Calculated properties

formula, symmetry, theory, calculated largest gap near E_F [eV], calculated HOMO-LUMO gap [eV], experiment
Cd3HgTe4, "P-4m2, #115", HSE06 hybrid DFT, 1.070, 1.070, "Cd0.75Hg0.25Te (alloy, F-43m): optical gap 1.03 eV (film, electrodeposited, annealed at 300 C, optical absorption)"